Simulation summary

1. InAl5 (space group C2/m): DFT-PBEsol calculated E_g 0.00 eV